Calculated properties

PBEsol at r2SCAN's lattice gives a B–B defect pair (B<sub>C</sub>–B<sub>Si</sub>) in 4H-silicon carbide (4H structure, net charge -1, Cs-symmetric geometry) a mean distance from B to 3 C neighbours (for the defect's B nearest to C) of 1.697 Å and a mean distance from B to 3 Si neighbours (for the defect's B nearest to Si) of 1.940 Å.

HSE06 at r2SCAN's lattice predicts that B on C's site next to Ge on C's site in C (Fd-3m) (charge 0, C3v symmetry) has a mean distance from B to 3 C neighbours (for the defect's B) of 1.536 Å.